Gd-substituted polar orthorhombic HfO2 with Gd on 12.5% of cation sites and 3.12% of the O sites vacant to compensate it, stress-free, one quasi-random Hf28Gd4O62 cell; LDA (remark: not checked against measurements); B_H: 220 GPa; shear modulus (Voigt–Reuss–Hill average): 93 GPa
Σ17(223)[1-10] STGB in rocksalt MgO; r2SCAN (remark: not checked against measurements); ideal work of separation referenced to relaxed pristine surfaces: 4.61 J m⁻²; bulk cleavage energy on the grain boundary planes: 7.00 J m⁻²
4H-carborundum, C_Si–B_Si, 4H polytype, charge +1, C1 symmetry, local vibrational mode: the 4th highest of 5 found about its light atoms, mostly of atoms other than the defect's C and B, in a phonon gap; r2SCAN (remark: its lab check passed, but had no case like this; the structure may be metastable in r2SCAN; the structure changed as it relaxed; further local modes may be missing); ¹¹B→¹⁰B isotope shift of the harmonic frequency for the defect's B atom: 2.3 cm⁻¹
β-trisilicon tetranitride in P63/m, O_i–C_Si, charge -1, spin 1/2, about C1 symmetry, nucleus: N with 3 Si at 1.73 to 1.75 Å, 2.75 Å from the atom with the most spin; HSE06 (remark: this charge is never the stable one); p contribution to the site's PAW-sphere spin magnetisation: 0.019 electrons
wurtzite cadmium monosulfide in P63mc, C_S, in the growth that favours it most, with chemical potentials relative to the elements of 0 eV for C and -1.57 eV for S; r²SCAN+rVV10 with HSE06 band edges (remark: not checked against measurements); energy of defect formation with the Fermi level at the gap centre: 4.98 eV
Ru (0001), bare, reaction Hf(NMe2)4 → Hf(NMe2)3* + NMe2* (Hf(NMe2)4 = tetrakis(dimethylamido)hafnium) at a full inhibitor layer of butanal (bound by butanal → C4H7O* + ½ H2; 3.8 per nm²), less one molecule per cell,, 1.57 nm² cell; optB88-vdW//r²SCAN+rVV10 (remark: not checked against measurements; the inhibitors move aside, over an unknown barrier); ΔE_r for forming the adsorbed products from the non-interacting reactants: -1.78 eV
bare p(2x2) Si(100) slab with buckled Si–Si dimers, band of the symmetric C-H stretch of CH3 bonded to N (the higher in wavenumber of 2 such; one mode per cell) at the reacting site after the step Hf(NEtMe)4 → Hf(NEtMe)3* + NEtMe*, 1.2 nm² cell; rev-vdW-DF2 (remark: the product may have lower forms); mean length of the bonds involved in the stretch: 1.106 angstrom
freestanding anatase (I41/amd) TiO2 (001) slab with 6 cation layers, 2×2 cell, with 3 HF taken up on each face per 57 Å² cell; r²SCAN+rVV10 (remark: not checked against measurements; sensitive to the arrangement of H); unsigned vacuum potential jump ΔV_vac between opposite faces: 0.01 eV; change in ionization potential relative to the bare film (from the bulk VBM, averaged over both surfaces): 0.58 eV
an isolated pair of neutral He and Ta atoms, lowest electronic state found, spin-unrestricted; scalar-relativistic r²SCAN; number of spin-up minus spin-down electrons with the atoms 1.4 Å apart: 3; number of spin-up minus spin-down electrons with the atoms 1.5 Å apart: 3; number of spin-up minus spin-down electrons with the atoms 1.6 Å apart: 5; number of spin-up minus spin-down electrons with the atoms 1.8 Å apart: 5; number of spin-up minus spin-down electrons with the atoms 2 Å apart: 3; number of spin-up minus spin-down electrons with the atoms 2.2 Å apart: 3
an isolated pair of neutral Cd and Re atoms, lowest electronic state found; scalar-relativistic r²SCAN; energy difference ΔE between the second-lowest and lowest electronic configurations found at a separation of 1.8 Å: 0.28 eV; energy difference ΔE between the second-lowest and lowest electronic configurations found at a separation of 2 Å: 0.20 eV; energy difference ΔE between the second-lowest and lowest electronic configurations found at a separation of 2.2 Å: 0.24 eV; energy difference ΔE between the second-lowest and lowest electronic configurations found at a separation of 2.4 Å: 0.07 eV; energy difference ΔE between the second-lowest and lowest electronic configurations found at a separation of 2.6 Å: 0.11 eV; energy difference ΔE between the second-lowest and lowest electronic configurations found at a separation of 2.8 Å: 0.32 eV
amorphous-phase InGaZnO4, O atom (bonded to 2 In and 2 Zn; 3.24 Å from the defect) at interstitial H (charge -1; as H on metal; nearest metals Zn at 1.7 Å, Ga at 1.9 Å, In at 3.0 Å, In at 3.3 Å and Zn at 3.4 Å); r2SCAN (remark: such values missed their lab check; a learned potential made the glass; usually not the lowest form at this charge); C_Q(¹⁷O): -2.41 MHz; electric-field-gradient (EFG) asymmetry η: 0.34
N dangling bond (backed by two Si and one Ga) with added H near the interface of Si3N4 on the polar faces of GaN, 1.4 Å into the amorphous Si3N4 from interface 1, the Ga face, (0001), of GaN against Si3N4; HSE06 (remark: one site in one model; shallow levels aren't counted; a lower structure may be missing); stable charge state across the GaN band gap: 0.00 e
pseudomorphic tungsten on the bare (100) face of cubic-phase TaN, 3 monolayers; r²SCAN+rVV10 (remark: includes a change of the substrate itself; a soft, vacancy-free slab, unlike the real crystal; the slab's layers can slide, which moves energies by 0.2 eV); vacuum level relative to the Fermi level: 4.31 eV; minimum interatomic distance between the first monolayer and substrate N: 2.15 angstrom; first-layer Bader charge per atom: 0.07 e; magnitude of the Hirshfeld spin moment per top-layer atom: 0.80 Bohr magnetons; d-band center (ε_d) of the topmost layer relative to E_F: 0.06 eV
bare W(110), reaction SiH2I2 → SiH2I* + I* at a full inhibitor layer of butanethiol (bound by BuSH → C4H9* + S* + ½ H2; 2.7 per nm²), 1.48 nm² cell, gas at 10 Pa; transition-state theory on optB88-vdW//r²SCAN+rVV10 (remark: not checked against measurements; from a constrained structure, not a true saddle; other bonds change too; the inhibitors move aside, over an unknown barrier; the top may be a constrained point on the way into the layer; with estimated vibrations); lg(r_net / s⁻¹) per site, competing pathways excluded, T = 250 °C: -6.2; lg(r_net / s⁻¹) per site, competing pathways excluded, T = 400 °C: -5.0; lg(r_net / s⁻¹) per site, competing pathways excluded, T = 550 °C: -4.2
Ag in place of one Ta atom 2.2 Å below the Ta(110) surface; rev-vdW-DF2 (remark: this method missed its lab check on pure metals); Ag-for-Ta substitution energy vs. solid silver and tantalum: 1.20 eV; impurity segregation energy, E(this site) − E(same site type 4.6 Å deep): 0.54 eV
AlH* → Al* + H* on IrAl(110) (Al/Ir termination); optB88-vdW//rev-vdW-DF2 (remark: this method puts whole depositions too far uphill); ΔE of reaction with adsorbates at infinite separation: -0.04 eV